crystal  space group  theory  remark  E_form [eV/atom]
Sb2Te5  Fdd2  PBEsol  -  0.1
TaNb3Ti2C3  P3m1  PET-MAD-S 1.6 (machine-learned potential)  -  -0.7
Lu2S2BrI  Pmm2  r2SCAN+D3(BJ)  -  -2.3
zirconium indium nitride (Zr3InN)  Pmmm  SCAN  -  -1.0
lead germanide (PbGe3)  R3m  PET-MAD-S 1.6 (machine-learned potential)  -  0.2
Rh3Cu intermetallic  P4/mmm  PBEsol  -  0.0
Au2ZnGeTe4  I-4  PET-OMAD-S (machine-learned potential)  -  -0.1
iridium bismuth phosphide (IrBiP)  P21/c  PET-OMat-S (machine-learned potential)  -  -0.4
TlHSnF6  P1  SevenNet-0 (machine-learned potential)  -  -2.1
baddeleyite-type NbNO  P21/c  HSE06  -  -1.8
SrCaCdAsP  Cmc21  r2SCAN  -  -1.1
TiZn2Sn  P4/mmm  HSE06  -  -0.2
La4Pt4SbAs3  Imm2  r2SCAN+SOC  doubtful: it includes the strain energy of another functional's geometry  -1.4
strontium indium rhodium oxide (Sr2InRh3O8)  R3m  LDA  doubtful: it includes the strain energy of another functional's geometry  -1.8
lithium silver lead bromide (LiAgPb2Br6)  R3  PBEsol  -  -1.0
CuZn2BS4  I-4  HSE06  -  -0.7
ReInAl2 intermetallic  I4/mmm  SevenNet-0 (machine-learned potential)  -  0.1
hafnium niobium aluminum carbide (Hf2NbAlC4)  Pmmm  SevenNet-l3i5 (machine-learned potential)  -  -0.5
La3Fe2Au2 intermetallic  C2/m  PBEsol  -  -0.4
TaCuGa2  P4/mmm  PET-OMAD-S (machine-learned potential)  -  -0.2
Al4PAsSb2  Amm2  LDA  -  -0.3
RbPS3  Immm  SCAN+rVV10  -  -0.9
Ga2SSe2  Imm2  PBEsol  -  -0.6
GeBi4STe6  P-3m1  r2SCAN+rVV10+SOC  -  -0.2
Bi3Sb2Te  P-3m1  LDA  -  0.0
Zn2OS  I-42d  MACE-MPA-0 (machine-learned potential)  -  -1.1
SrCaZnTeO6  Cm  r2SCAN  -  -2.2
V2RuNiSn2  I-42d  MACE-MPA-0 (machine-learned potential)  -  -0.1
MgSiF6 (magnesium hexafluorosilicate)  Fm-3m  r2SCAN+rVV10+SOC  -  -3.6
InGa3As2Bi2  Amm2  AM05  doubtful: it includes the strain energy of another functional's geometry  -0.1
RhCuAl2 intermetallic  Fm-3m  r2SCAN  -  -0.7
CaAg2SiS3Se  P1  HSE06  -  -0.9